Calculated properties

Ce$_{2}$N$_{2}$S (P-3m1) by r2SCAN meta-GGA => electron effective mass in the ab plane 7.6 m_0, electron m* (∥ c) 4.9 m_0
NiP2O7 (R-3) by r2SCAN+U => electron effective mass in the ab plane 2.5 m_0, electron m* (∥ c) 1.6 m_0
BaFe(SO4)2 (P-1) by r2SCAN+U => effective electron mass in the a direction 9.1 m_0
In$_{2}$Sn$_{2}$S$_{5}$ (C2/m) by r2SCAN+rVV10 => effective mass of electrons at an angle of 25° to [10−1] 0.24 m_0, effective electron mass in the b direction 0.26 m_0, effective mass of electrons at an angle of 24° to [101] 1.1 m_0
SrGa4Se7 (Pmn21) by r2SCAN+rVV10 => effective electron mass in the a direction 0.19 m_0, electron m* (∥ c) 0.93 m_0, effective electron mass in the b direction 2.0 m_0
CaIn$_{2}$Te$_{4}$ (I-4) by r2SCAN+rVV10 => electron effective mass in the ab plane 0.33 m_0, electron m* (∥ c) 1.5 m_0
Ni$_{5}$(TeO$_{3}$)$_{4}$Cl$_{2}$ (C2/c) by r2SCAN+U+rVV10 => effective electron mass in the b direction 6.7 m_0
K$_{2}$RhF$_{6}$ (P-3m1) by r2SCAN meta-GGA => electron effective mass in the ab plane 8.8 m_0